Computed values

r²SCAN gives S on F's site in CaF2 (Fm-3m) a shortest S–F bond length, q = +5 of 1.65 Å, a S displacement from the ideal lattice site, charge state +5 of 1.94 Å, a shortest S–F bond length, q = +3 of 1.86 Å, a S displacement from the ideal lattice site, charge state +3 of 1.79 Å, a shortest S–F bond length, q = +2 of 1.88 Å and a S displacement from the ideal lattice site, charge state +2 of 0.04 Å.